Computed values

We ran binary-encounter-Bethe (BEB) theory on Hartree-Fock orbitals with an ωB97M-V threshold on gaseous Co(C2H4)2 (name: bis(ethylene)cobalt) (remark: not checked against measurements; its ionization threshold is unsure; Hartree-Fock's electronic state may differ from DFT's; spin-contaminated) and found that its k_iz (Maxwellian, T_e = 2 eV) is 1.6e-15 m³/s, its k_iz (Maxwellian, T_e = 3 eV) is 6.9e-15 m³/s, its k_iz (Maxwellian, T_e = 5 eV) is 2.8e-14 m³/s and its k_iz (Maxwellian, T_e = 10 eV) is 1.1e-13 m³/s.